{"formula": "P5 Ti1 Y4", "sg": "I4/m", "xc": "DFT (r2SCAN)", "atomic volume [Å³ per atom]": 21}
{"formula": "Nb1 O6 Pb1 Sn2", "sg": "P4mm", "case": "on the lattice of Sn2TiPbO6", "xc": "hybrid DFT (HSE06)", "mean density of states in a window of roughly ±0.2 eV centred on EF [states/eV per atom]": 0.108}